Compound & Space group & Method & Remark & Average electron effective mass [m_0] \\
\hline
Al5PAsSb3 & R3m & DFT (r2SCAN) & - & 0.17 \\
Cd2HgZnS4 & Pmm2 & DFT (r2SCAN) & - & 0.13 \\
Rb2SeBr4 & I4/mmm & rSCAN & - & 0.69 \\
KNaNb2O6 & R3m & BLYP & - & 0.78 \\
ScAlCl6 & C2 & rVV10 & doubtful & 2.62 \\
SrSn4S5 & Immm & HISS+SOC & doubtful & 0.20 \\
Bi2OSe2 & Cmc21 & revTPSS & - & 0.31 \\
YHfNO2 & I212121 & r²SCAN+D3(BJ) & - & 0.57 \\
BeZn3STe3 & R3m & DFT (r2SCAN) & - & 0.26 \\
YScInN3 & P3m1 & DFT (PBEsol) & - & 0.46 \\
NaTaN2 & I-42d & MS-B86bl & - & 0.72 \\
SnGe2SiO8 & C2/m & DFT (PBEsol) & - & 0.26 \\
AgCuCdSiSe4 & I-4 & WC & - & 0.07 \\
RbNaO & R-3m & AM05 & doubtful: it relaxed to a cell whose proportions differ from the given one's by over 8% & 0.35 \\
VH4O2BrCl & Cm & hybrid DFT (HSE06) & not the ground state & 0.41 \\
Ga3Al2As4Sb & Imm2 & DFT (PBEsol) & - & 0.05 \\